Calculated properties

AcAt₃ [#176] by SCAN+rVV10 (remark: doubtful: it includes the strain energy of another functional's geometry) → ΔEf -1.74 eV per atom
CaMn₄Al₈ [#139], Ni_{Mn} center, dopant: Ni, 12.5% by r²SCAN → cell length a 8.854 Å, c lattice constant 5.202 Å
Ti₆CoCu [#139], (100) surface plane, 10.5 Å thick by PET-OMat-S (machine-learned potential) → γ_surf 1.59 J m⁻²
MgNi₂AuN [#123] by GGA-PBEsol → C33 248.5 GPa, C44 45.96 GPa, Hill-averaged Poisson ratio 0.346